DFT results

formula, space group, system, theory, remark, result
Rb2Sn4Cl5Br5, Cm, -, PBEsol, -, K0 18 GPa
Y2C2IBr, Cm, "freestanding sheet, layer count 1", PBE+D3(BJ), doubtful, energy of cleavage 0.29 J m⁻²
(11-20)-oriented 2H-aluminum phosphide surface, -, 17.4 Å thick, HSE06@PBE, -, electron affinity χ 3.58 eV
HfPtS4, P2/m, "freestanding sheet, layer count 1", HSE06@PBE, doubtful: the cell's symmetry or starting geometry may have kept it from a lower structure, E_vac − E_VBM 6.55 eV